| crystal | symmetry | system | theory | remark | result |
|---|---|---|---|---|---|
| TiNbGe4 | F222 | - | PBE | - | density of states within about 0.2 eV of the Fermi level 0.356 states/eV per atom |
| PdIn3 | I4/mmm | - | optB88-vdW | - | density of states within about 0.2 eV of the Fermi level 0.395 states/eV per atom; mean Fermi velocity 10.07 10⁵ m/s |
| HfMoCN | R3m | - | revPBE | - | density of states within about 0.2 eV of the Fermi level 0.513 states/eV per atom |
| Au2PbP2 | Cmcm | +1.5% biaxial strain in the (010) plane | r²SCAN | - | density of states within about 0.2 eV of the Fermi level 0.344 states/eV per atom |
| Fe3B | Cmcm | - | PBEsol | doubtful | density of states within about 0.2 eV of the Fermi level 0.910 states/eV per atom |
| TiWRuAl2 | I4mm | - | PBEsol | - | density of states within about 0.2 eV of the Fermi level 0.727 states/eV per atom |
| Si3GePb2 | F222 | - | PBE | - | density of states within about 0.2 eV of the Fermi level 0.506 states/eV per atom |
| Cd2Sn2S3Te | Pmmm | on the lattice of Pb2Sn2S3Te | PBE | - | density of states within about 0.2 eV of the Fermi level 0.199 states/eV per atom |
| CeB3C3 | R3m | -3% biaxial strain in the (0001) plane | PBEsol | doubtful | density of states within about 0.2 eV of the Fermi level 0.458 states/eV per atom |
| Sn2GeSi | Pmm2 | - | r²SCAN | doubtful | density of states within about 0.2 eV of the Fermi level 0.030 states/eV per atom |
| V2InC | P63/mmc | - | PBEsol | - | density of states within about 0.2 eV of the Fermi level 0.621 states/eV per atom |
| TaNbTe4 | P-6m2 | +2% biaxial strain in the (0001) plane | rev-vdW-DF2 | - | density of states within about 0.2 eV of the Fermi level 1.003 states/eV per atom; mean in-plane stress, positive in tension 2.282 GPa |
| tetragonal Nb4N3 | - | +3% biaxial strain in the (001) plane | PBEsol | - | density of states within about 0.2 eV of the Fermi level 0.429 states/eV per atom; energy relative to the unstrained cell 41.02 meV/atom; mean in-plane stress, positive in tension 17.86 GPa |
| V2O5 | I4/mmm | at 5 GPa | MS2 | - | density of states within about 0.2 eV of the Fermi level 0.243 states/eV per atom |
| MgPd6Au | P4/mmm | - | PBEsol | - | density of states within about 0.2 eV of the Fermi level 1.041 states/eV per atom |
| ZrTaSiGe | Pm | - | RPBE | - | density of states within about 0.2 eV of the Fermi level 0.501 states/eV per atom |
| Co3FeSi4 | R3 | - | PBEsol | - | density of states within about 0.2 eV of the Fermi level 0.634 states/eV per atom; spin polarisation near the Fermi level -44.44 %; largest spin moment on one atom 0.371 μB |
| rock-salt LaSb | - | +1% biaxial strain in the (001) plane | WC+SOC | doubtful | density of states within about 0.2 eV of the Fermi level 0.149 states/eV per atom |
| HfTiGe2 | Cmmm | - | PBE | - | density of states within about 0.2 eV of the Fermi level 0.505 states/eV per atom; mean Fermi velocity 3.686 10⁵ m/s |
| ZrHf3N4 | Cmmm | - | PBEsol | - | density of states within about 0.2 eV of the Fermi level 0.305 states/eV per atom |
| 1T-PtTe2 | - | - | PBE | - | density of states within about 0.2 eV of the Fermi level 0.413 states/eV per atom; mean Fermi velocity 5.264 10⁵ m/s |
| PtNiGe2 | Pmn21 | -1% uniaxial strain along [010] | PBE | - | density of states within about 0.2 eV of the Fermi level 0.327 states/eV per atom |
| Sr2NbHfO6 | P4/mmm | - | TPSS | - | density of states within about 0.2 eV of the Fermi level 0.226 states/eV per atom |
| Li2TiTeO6 | Pmm2 | - | PBEsol | - | density of states within about 0.2 eV of the Fermi level 0.064 states/eV per atom |